Computed values

When Ti2Si3 (Fdd2) is calculated with PBEsol, the bulk modulus is 149 GPa.

We ran PBEsol on AlHg2AgS4 (I-42m, No. 121) and found that its elastic constant C33 is 76.83 GPa, its elastic constant C44 is 24.34 GPa, its Poisson's ratio (Hill average) is 0.376, its longitudinal speed of sound in a polycrystal is 3.875 km/s, its transverse speed of sound in a polycrystal is 1.728 km/s and its elastic Debye temperature is 204.4 K.

We ran HISS on YNa2CsCl6 (R3, No. 146) and found that its calculated band gap is 7.23 eV.

We ran MS-B86bl on Hf2Nb3Pt (R-3m) and found that its formation energy is -0.38 eV/atom.

When CdRb2F2Cl2 (I4/mmm, No. 139) is calculated with PET-MAD-S 1.6+D3(BJ) (machine-learned potential), the shear modulus (Hill average) is 15.71 GPa, the Young's modulus (Hill average) is 40.49 GPa, the elastic constant C11 is 66.52 GPa, the elastic constant C12 is 29.15 GPa, the elastic constant C13 is 12.83 GPa and the elastic constant C33 is 51.54 GPa.

We ran PET-OMAD-S (machine-learned potential) on CuCdLaCa (F-43m, No. 216) and found that its shear modulus (Hill average) is 19.56 GPa, its Young's modulus (Hill average) is 51.77 GPa, its elastic constant C11 is 66.89 GPa, its elastic constant C12 is 39.71 GPa, its elastic constant C44 is 24.98 GPa and its Poisson's ratio (Hill average) is 0.323.

When In2ScLuN4 (P2/m, No. 10) is calculated with r2SCAN, the mean distance from the Lu site to its 6 nearest neighbours is 2.325 Å.

When Ni4Fe (I4/m, No. 87) is calculated with PBEsol+SOC, the density of states within about 0.2 eV of the Fermi level is 1.259 states/eV per atom, the largest spin moment on one atom is 2.691 μB and the largest orbital moment on one atom, in size is 0.051 μB.

When Ag2SCl6 (C2/m, No. 12) is calculated with r2SCAN, the formation energy is -0.37 eV/atom.

We ran PBEsol on TaFeRu2 (P4/mmm) and found that its lattice constant a is 3.843 Å, its lattice constant c is 3.710 Å, its density is 13.30 g/cm³, its mean distance to the nearest neighbour is 2.671 Å and its mean distance from Fe to its 8 nearest neighbours is 2.671 Å.

We ran evGW0@r2SCAN on NaLiCdO2 (C2/m) and found that its calculated smallest direct gap is 2.778 eV.

When GaIrMg (I4mm, No. 107) (+1% biaxial strain in the (001) plane) is calculated with r2SCAN (remark: doubtful), the longest distance from Ga to its first shell of neighbours is 3.199 Å.

We ran PBEsol on CsCl-type PdMn (+1.8% shear strain between [110] and [001]) (remark: not the ground state) and found that its net magnetic moment is 2.19 μB/atom.

When Cs2TlInI4 (P2/m) is calculated with LDA, the shear modulus (Hill average) is 6.50 GPa, the Young's modulus (Hill average) is 17.35 GPa, the Poisson's ratio (Hill average) is 0.335, the longitudinal speed of sound in a polycrystal is 2.288 km/s and the transverse speed of sound in a polycrystal is 1.139 km/s.

We ran r2SCAN+SOC on Cu6AlIr (P4/mmm, No. 123) and found that its volume is 12.2 Å³/atom.

When Pb3BaS4 (Cmmm, No. 65) (+1.6% uniaxial strain along [010], other dimensions held) is calculated with PBEsol, the energy relative to the unstrained cell is 2.758 meV/atom and the uniaxial stress, positive in tension is 1.962 GPa.